DFT results

ordered Rb0.25Li0.75I (space group Pm-3m) was studied in rev-vdW-DF2 (remark: doubtful: the cell and its end members may not have kept one structure), where its RbI–LiI mixing energy (Fm-3m endmembers as reference) equals 152.1 meV atom⁻¹.

VTiSi2 (space group P4/mmm) was studied in PBEsol, where its formation energy equals -0.24 eV/atom.

Within PBEsol, TiZrVN3 (space group I4mm) is found to have a lowest zone-centre optic mode frequency (negative when imaginary) of 164.9 cm⁻¹.

Within PET-MAD-S 1.6 (machine-learned potential), AlB2-type YB2 (space group P6/mmm) (+0.75% (10-10) biaxial strain) is found to have a strain energy of 1.563 meV atom⁻¹ and a mean in-plane stress (negative in compression) of 2.651 GPa.